DFT results

crystal & space group & case & functional & remark & formation energy [eV/atom] & experiment \\
\hline
TiSiGe & Fdd2 & - & DFT (LDA) & - & -0.58 & - \\
orthorhombic TiNiSi & - & - & DFT-PBEsol & doubtful: it includes the strain energy of another functional's geometry & -0.91 & - \\
Ge₃CSi₁₆ & P1 & - & SevenNet-l3i5 (machine-learned potential) & - & 0.07 & - \\
VSnSe4 & P2/m & - & DFT-PBE & doubtful: it includes the strain energy of another functional's geometry & -0.45 & - \\
W2SeTe3 & C2/m & - & rev-vdW-DF2 & - & -0.16 & - \\
Sb₄S₃Te₃ & Cm & - & PBE+D3(BJ) & - & -0.20 & - \\
rhombohedral BiAlO3 & R3c & - & DFT-r2SCAN & - & -2.26 & - \\
alpha-cristobalite silicon dioxide & - & - & PBE+D3 & doubtful: it includes the strain energy of another functional's geometry & -2.88 & formation enthalpy -215.95 kcal/mol, or -3.1215 eV/atom (β-cristobalite, 298 K, low-temperature form, below 523 K) \\
GST124 & R3m & isolated sheet, 1L & optB86b-vdW & doubtful: it includes the strain energy of another functional's geometry & -0.05 & - \\
w-BN & P63mc & - & PET-OMAD-S (machine-learned potential) & - & -1.37 & formation enthalpy -262 kJ/mol (w-BN (wurtzitic), 298 K, derived from measured w-BN to h-BN transformation enthalpy, differential scanning calorimetry) \\
K₂H₆SnO₆ & R-3 & - & MACE-MPA-0 (machine-learned potential) & - & -1.50 & - \\
Nb₂MoN₃ & Cmcm & - & r2SCAN+D3(BJ)-ATM & doubtful: it includes the strain energy of another functional's geometry & -1.01 & - \\
EuSrAsI & R3m & - & DFT-r2SCAN & doubtful: it includes the strain energy of another functional's geometry & -1.74 & - \\
SnC₃Si₈ & Cm & - & DFT-PBE & doubtful: it includes the strain energy of another functional's geometry & 0.18 & - \\
SnSiGeC & Imm2 & - & DFT-r2SCAN & - & 0.42 & - \\
MgVF₅ & C2/c & - & DFT-r2SCAN & - & -3.50 & - \\